Task: estimate the r2SCAN molecular dynamics result for the recoil ejection of NH3 from the surface of AlN(0001), with NH2 on three in four of the top Al atoms and NH3 on the rest (kick along the outward normal to the group NH3 as a whole, which has 1 N-Al bond to the surface and whose N lies 0.61 Å below the highest atom, 1.00 nm² cell at 0 K, one trajectory after a recoil of 2.618 eV) (remark: may be off, as the trajectory didn't conserve energy well).
Answer: NH3 displacement along the outward normal at t = 10.3 fs 0.52 angstrom, NH3 displacement along the outward normal at t = 23.8 fs 1.04 angstrom, NH3 displacement along the outward normal at t = 40.3 fs 1.50 angstrom, NH3 displacement along the outward normal at t = 64.3 fs 2.03 angstrom, NH3 displacement along the outward normal at t = 89.8 fs 2.51 angstrom and NH3 displacement along the outward normal at t = 119.8 fs 3.01 angstrom